Calculated properties

* B2NP [P-4m2], +4.5% uniaxial strain along [001], other dimensions held: GFN1-xTB (tight binding) energy difference ΔE with respect to the unstrained lattice 24.52 meV atom⁻¹, uniaxial stress σ (positive in tension) 19.25 GPa